According to HSE06@PBE, arsenic anhydride [#43] (+2.4% biaxial strain in the (100) plane) has a calculated bandgap energy of 3.96 eV. According to PET-MAD-S 1.6 (machine-learned potential), Cu2InGaO4 [#164] has a cell volume per atom of 12.3 A^3/atom. According to MACE-MPA-0 (machine-learned potential), ZrNbMoN3 [#11] (+2% uniaxial strain along [001], other dimensions held) (remark: doubtful: it relaxed to a cell whose proportions differ from the given one's by over 8%) has a total energy per atom referenced to zero strain of 5.765 meV per atom and an axial stress under uniaxial loading (tensile positive) of 8.123 GPa. At the DFT (PBE) level, NbCr3O8 [Pm] shows an average DOS within approximately ±0.4 eV of the Fermi level of 0.308 states/eV per atom, a spin polarization around the Fermi energy of 99.85 % and a highest spin magnetic moment among all atomic sites of 2.052 Bohr magnetons.